Simulation summary

NaSbBr₄ (010) (P2/c, #13) was studied in r2SCAN+rVV10, where its surface energy σ equals 0.2 J/m^2.

CaMn₂Ge₂ (104) (I4/mmm, #139) was studied in DFT-r2SCAN, where its surface energy σ equals 1.1 J/m^2.

Within DFT-r2SCAN, Th₂CN (R3̄m, #166) is found to have a bulk modulus of 170 GPa.

Within PBE0, SrAg7Au8F32 (I422) is found to have a ΔEf of -1.3 eV atom⁻¹.